{"formula": "VFeSi", "sg": "F-43m, No. 216", "xc": "PET-OMat-S (machine-learned potential)", "polycrystalline longitudinal sound velocity [km/s]": 6.982, "vt (polycrystal) [km/s]": 3.553, "Debye temperature (elastic) [K]": 496.9}